Calculated properties

| Formula | Theory | Remark | Spread (standard deviation) of the effective U across sites neighbouring voids [eV] |
|---|---|---|---|
| interstitial molecular O$_{2}$ in amorphous gallium zinc oxide (Ga:Zn = 1:1) | HSE06 | a learned potential made the glass; not checked against measurements, and a related check on crystals missed | 0.48 |